Simulation summary

Within r2SCAN+D3(BJ), SnMoVTiS8 in #10 (remark: doubtful: the cell and its end members may not have kept one structure) is found to have an alloy formation enthalpy from the P2/m parent compounds TiV2SnS8 and TiMo2SnS8 of 2.872 meV atom⁻¹.